AgSc7B24O48 in P1
functional: r2SCAN
enthalpy of formation: -2.74 eV atom⁻¹

Hf3Cr2Ga6 in Pmmn
functional: r2SCAN
enthalpy of formation: -0.42 eV atom⁻¹

CuHgInTe3 in C222
functional: r2SCAN+rVV10
enthalpy of formation: -0.27 eV atom⁻¹

BaZnOTe in P63mc
functional: r2SCAN+rVV10
enthalpy of formation: -1.85 eV atom⁻¹

Sr7GaTi6Ir2O24 in P1
functional: r2SCAN
enthalpy of formation: -2.94 eV atom⁻¹

AgS2 in Pa-3
functional: HSE06
enthalpy of formation: 0.04 eV atom⁻¹

LiCoGa5 in P4/mbm
functional: r2SCAN
enthalpy of formation: -0.11 eV atom⁻¹

Nd2MgNi2 in P4/mbm
functional: r2SCAN
enthalpy of formation: -0.25 eV atom⁻¹

Ag16Mg7Ga8SnF56 in C2/m
functional: r2SCAN
enthalpy of formation: -2.50 eV atom⁻¹

La3Pd4As4 in Immm
functional: r2SCAN
enthalpy of formation: -1.19 eV atom⁻¹

Y15ScZr16O56 in R-3m
functional: r2SCAN
enthalpy of formation: -3.77 eV atom⁻¹

La23NbAl72 in P-6m2, spin-unpolarized
functional: r2SCAN
enthalpy of formation: -0.45 eV atom⁻¹

NbNi15Si24 in P3m1
functional: r2SCAN
enthalpy of formation: -0.32 eV atom⁻¹

CuSi15N32 in R-3
functional: PBE0
enthalpy of formation: -0.43 eV atom⁻¹

Li4Sr3Si2N6 in C2/m
functional: r2SCAN+rVV10
enthalpy of formation: -1.12 eV atom⁻¹

ZrPd3Si3 in Cmcm
functional: r2SCAN
enthalpy of formation: -0.73 eV atom⁻¹

Y2PtGa in P21/m
functional: r2SCAN
enthalpy of formation: -1.03 eV atom⁻¹

ordered Mg0.125Cd0.875O in P3m1
functional: r2SCAN
enthalpy of formation: -1.38 eV atom⁻¹

ZrMnIr in Imma
functional: r2SCAN
enthalpy of formation: -0.71 eV atom⁻¹

KCuSe in P63/mmc
functional: r2SCAN+rVV10
enthalpy of formation: -0.80 eV atom⁻¹

Zr4SiAs in Pmc21
functional: r2SCAN
enthalpy of formation: -0.87 eV atom⁻¹

Sc8ZrN6 in C2/m
functional: r2SCAN
enthalpy of formation: -1.71 eV atom⁻¹

BaPbO2 in C2/c
functional: vdW-DF-cx
enthalpy of formation: -1.97 eV atom⁻¹

YMg16In7P8N32 in Cm
functional: r2SCANh
enthalpy of formation: -0.92 eV atom⁻¹